Computed values

Q: What does r2SCAN give for A15 Nb3Bi?
A: The mean Bader basin volume (Nb) is 17.5 Å³ and the mean Bader basin volume (Bi) is 24.1 Å³.

Q: What does r2SCAN give for ordered Ba0.5Sr0.5TiN2 (P4mm)?
A: The mean Bader basin volume (Ba) is 23.7 Å³, the mean Bader basin volume (Sr) is 18.2 Å³, the mean Bader basin volume (Ti) is 8.0 Å³ and the mean Bader basin volume (N) is 16.1 Å³.

Q: What does r2SCAN give for Y7GeS5 (Cmcm)?
A: The mean Bader basin volume (Y) is 17.1 Å³, the mean Bader basin volume (Ge) is 37.2 Å³ and the mean Bader basin volume (S) is 27.1 Å³.

Q: What does r2SCAN give for ScZrTi2P2 (I4mm)?
A: The mean Bader basin volume (Sc) is 11.2 Å³, the mean Bader basin volume (Zr) is 16.2 Å³, the mean Bader basin volume (Ti) is 12.5 Å³ and the mean Bader basin volume (P) is 23.4 Å³.

Task: estimate the r2SCAN result for Ca3Pd8Zn (R3m).
Answer: mean Bader basin volume (Ca) 13.3 Å³, mean Bader basin volume (Pd) 20.1 Å³ and mean Bader basin volume (Zn) 17.3 Å³

Task: estimate the r2SCAN result for SrCaGeS4 (P21/m).
Answer: mean Bader basin volume (Sr) 19.3 Å³, mean Bader basin volume (Ca) 13.9 Å³, mean Bader basin volume (Ge) 11.9 Å³ and mean Bader basin volume (S) 31.2 Å³

Q: What does r2SCAN give for WMo2Fe (Cmmm)?
A: The mean Bader basin volume (W) is 16.0 Å³, the mean Bader basin volume (Mo) is 15.3 Å³ and the mean Bader basin volume (Fe) is 12.8 Å³.

Task: estimate the r2SCAN result for U3Ni3Sn4 (I-43d).
Answer: mean Bader basin volume (U) 22.0 Å³, mean Bader basin volume (Ni) 16.0 Å³ and mean Bader basin volume (Sn) 24.1 Å³

Q: What does r2SCAN give for Co2Zn3Ga7 (C2/c)?
A: The mean Bader basin volume (Co) is 12.9 Å³, the mean Bader basin volume (Zn) is 15.4 Å³ and the mean Bader basin volume (Ga) is 16.9 Å³.

Q: What does r²SCAN+U give for CoPtSnO6 (P42nm)?
A: The mean Bader basin volume (Co) is 7.7 Å³, the mean Bader basin volume (Pt) is 11.8 Å³, the mean Bader basin volume (Sn) is 9.9 Å³ and the mean Bader basin volume (O) is 11.6 Å³.

Q: What does r2SCAN give for EuAuIn2 (Cmcm)?
A: The mean Bader basin volume (Eu) is 21.2 Å³, the mean Bader basin volume (Au) is 27.6 Å³ and the mean Bader basin volume (In) is 24.6 Å³.

Task: estimate the r²SCAN+rVV10 result for Sr3O2I2 (C2/m).
Answer: mean Bader basin volume (Sr) 19.5 Å³, mean Bader basin volume (O) 19.1 Å³ and mean Bader basin volume (I) 49.2 Å³

Task: estimate the r2SCAN result for RhV3O9 (C2/c).
Answer: mean Bader basin volume (Rh) 11.3 Å³, mean Bader basin volume (V) 7.8 Å³ and mean Bader basin volume (O) 16.8 Å³

Task: estimate the r2SCAN result for Ba5Ge2 (C2/c).
Answer: mean Bader basin volume (Ba) 38.0 Å³ and mean Bader basin volume (Ge) 54.2 Å³

Task: estimate the r2SCAN result for Zr2MnB2 (P4/mbm).
Answer: mean Bader basin volume (Zr) 13.2 Å³, mean Bader basin volume (Mn) 14.6 Å³ and mean Bader basin volume (B) 13.0 Å³

Q: What does r2SCAN give for RbKIn2O2 (Cm)?
A: The mean Bader basin volume (Rb) is 26.6 Å³, the mean Bader basin volume (K) is 22.0 Å³, the mean Bader basin volume (In) is 32.1 Å³ and the mean Bader basin volume (O) is 15.9 Å³.

Task: estimate the r2SCAN result for Pr5C2Cl9 (P-1).
Answer: mean Bader basin volume (Pr) 20.4 Å³, mean Bader basin volume (C) 14.9 Å³ and mean Bader basin volume (Cl) 28.6 Å³

Task: estimate the r2SCAN result for Ce6Os2Pb (C2/m).
Answer: mean Bader basin volume (Ce) 23.5 Å³, mean Bader basin volume (Os) 25.7 Å³ and mean Bader basin volume (Pb) 41.1 Å³

Q: What does r2SCAN give for double perovskite LiBa2IO6?
A: The mean Bader basin volume (Li) is 3.4 Å³, the mean Bader basin volume (Ba) is 21.9 Å³, the mean Bader basin volume (I) is 8.2 Å³ and the mean Bader basin volume (O) is 13.7 Å³.

Q: What does r²SCAN+U give for Cs5CdNi4F15 (P63/mmc)?
A: The mean Bader basin volume (Cs) is 32.0 Å³, the mean Bader basin volume (Cd) is 14.1 Å³, the mean Bader basin volume (Ni) is 8.8 Å³ and the mean Bader basin volume (F) is 14.1 Å³.

Task: estimate the r2SCAN result for Ag8SeS2 (C2/m).
Answer: mean Bader basin volume (Ag) 18.5 Å³, mean Bader basin volume (Se) 25.5 Å³ and mean Bader basin volume (S) 21.8 Å³

Q: What does r²SCAN+U give for CaPd3V4O12 (R-3)?
A: The mean Bader basin volume (Ca) is 10.7 Å³, the mean Bader basin volume (Pd) is 13.6 Å³, the mean Bader basin volume (V) is 6.9 Å³ and the mean Bader basin volume (O) is 10.4 Å³.

Q: What does r2SCAN give for Ni3Sb2 (Ibam)?
A: The mean Bader basin volume (Ni) is 12.7 Å³ and the mean Bader basin volume (Sb) is 20.3 Å³.

Q: What does r²SCAN+rVV10 give for C12H8CdN10S2 (Aea2)?
A: The mean Bader basin volume (Cd) is 14.9 Å³, the mean Bader basin volume (C) is 9.7 Å³, the mean Bader basin volume (N) is 15.0 Å³, the mean Bader basin volume (H) is 5.9 Å³ and the mean Bader basin volume (S) is 33.2 Å³.

Q: What does r2SCAN give for PuIn (P4/mmm)?
A: The mean Bader basin volume (Pu) is 24.5 Å³ and the mean Bader basin volume (In) is 27.4 Å³.

Q: What does r2SCAN give for Ag3GaAl2 (P21/m)?
A: The mean Bader basin volume (Ag) is 19.0 Å³, the mean Bader basin volume (Ga) is 16.6 Å³ and the mean Bader basin volume (Al) is 13.0 Å³.

Task: estimate the r²SCAN+rVV10 result for Rb4Pd3Br10 (I4/mmm).
Answer: mean Bader basin volume (Rb) 28.1 Å³, mean Bader basin volume (Pd) 16.2 Å³ and mean Bader basin volume (Br) 33.9 Å³

Task: estimate the r2SCAN result for FeRh5Al4 (P4/mmm).
Answer: mean Bader basin volume (Fe) 10.2 Å³, mean Bader basin volume (Rh) 20.4 Å³ and mean Bader basin volume (Al) 5.0 Å³

Task: estimate the r²SCAN+rVV10 result for ordered YTe0.5Se0.25S0.25 (P2/m).
Answer: mean Bader basin volume (Y) 16.5 Å³, mean Bader basin volume (Te) 39.5 Å³, mean Bader basin volume (Se) 31.2 Å³ and mean Bader basin volume (S) 28.1 Å³

Task: estimate the r2SCAN result for BaLa2F8 (C2/m).
Answer: mean Bader basin volume (Ba) 23.8 Å³, mean Bader basin volume (La) 17.6 Å³ and mean Bader basin volume (F) 14.6 Å³

Task: estimate the r2SCAN result for V5Sb (Cmmm).
Answer: mean Bader basin volume (V) 13.0 Å³ and mean Bader basin volume (Sb) 22.1 Å³

Task: estimate the r2SCAN result for CdRuO4 (P2/c).
Answer: mean Bader basin volume (Cd) 13.9 Å³, mean Bader basin volume (Ru) 9.6 Å³ and mean Bader basin volume (O) 12.6 Å³